1. P4S3 [Pnma]: r²SCAN+rVV10 density 2.15 g/cm³, energy above the lowest-energy combination of other phases 4 meV per atom, cohesive energy 3.50 eV/atom; vs expt.: P4S3 (phase not stated): density 2.03 g/cm³ (290 K, orthorhombic)
2. monoclinic SbAsSeS2 [P2_1/c, No. 14]: r²SCAN+D4 density 4.35 g/cm³, energy above the lowest-energy combination of other phases 11 meV per atom